Compound	System	Theory	Remark	Adsorption energy (negative if bound) [eV]
NiCp2 adsorbed on α-cristobalite SiO2(101) with 4.9 single silanols per nm²	coverage 0.61 per nm², intact	r2SCAN+rVV10	this method missed its lab check	-0.70